Computed values

Within r²SCAN, CaRuIrB2 (space group I-4m2) is found to have a reflectance (450 nm) of 31 %, a reflectance (550 nm) of 36 %, a reflectance (633 nm) of 35 % and a reflectance (650 nm) of 34 %.
Within r2SCAN+SOC, Mn2Ni3Zn (space group P4/mmm) is found to have a spin magnetisation of 1.58 T.
Within r²SCAN, YbIr6Si4 (space group P-6m2) is found to have a computed band gap of 0.00 eV.
Within r²SCAN, BaMnGe2S6 (space group C2/c) is found to have an electrons per atom (filled shells, Ba 5p) of 6.0, a band centre from the valence band top (filled shells, Ba 5p) of -12.25 eV, an electrons per atom (filled shells, Mn 3d) of 5.3, a band centre from the valence band top (filled shells, Mn 3d) of -2.57 eV, an electrons per atom (filled shells, Ge 4s) of 1.2 and a band centre from the valence band top (filled shells, Ge 4s) of -10.47 eV.
Within r2SCAN shifted to the HSE06 gap, Sr2PaNpO8 (space group P2/m) is found to have a refractive index at 589 nm (at 28° from c) of 2.18, a refractive index at 589 nm (at 35° from a) of 2.40 and a refractive index at 589 nm (along b) of 2.57.
K4Na2SbAs (space group P-6m2) was studied in r2SCAN+rVV10, where its volume equals 34.3 Å³/atom.
Within r2SCAN+rVV10, Ca2AlO3Br (space group P4/nmm) is found to have a hole mass (in the ab plane) of 0.88 m_e.
VS3 (space group P2_1/m) was studied in r2SCAN+rVV10, where its hole mass (normal to the ab plane) equals 1.3 m_e, its hole mass (along b) equals 1.4 m_e and its hole mass (along a) equals 4.6 m_e.